- CuKO (#63): r2SCAN formation energy -1.07 eV/atom
- Sc$_{6}$MgS$_{8}$ (#225): r2SCAN+rVV10 formation energy -2.15 eV/atom
- α-AgSbS$_{2}$ (#15): r2SCAN+rVV10 formation energy -0.26 eV/atom [measured: AgSbS2 (phase not stated): formation enthalpy -103 kJ/mol (298 K, EMF)]
- K2Cu3(SeO3)4 (P-1): r2SCAN+U formation energy -1.11 eV/atom
- B1 MgTe: r2SCAN formation energy -0.99 eV/atom [measured: MgTe (wurtzite (B4), P63mc): formation enthalpy -208 kJ/mol (298 K)]
- Ca$_{2}$SbI (#160): rev-vdW-DF2 formation energy -1.25 eV/atom
- NiO2 (P42/mnm), no spin: r2SCAN formation energy -0.76 eV/atom
- Al4As2S3 (Cmc21): r2SCAN+rVV10 formation energy -0.94 eV/atom
- AuTa3O8 (P-1): r2SCAN formation energy -2.66 eV/atom
- FeMnB (#12): r2SCAN formation energy -0.23 eV/atom
- Zr$_{2}$HfN$_{4}$ (#12): HSE06 formation energy -1.68 eV/atom
- Sc$_{3}$MgS$_{4}$ (#221): r2SCAN formation energy -1.94 eV/atom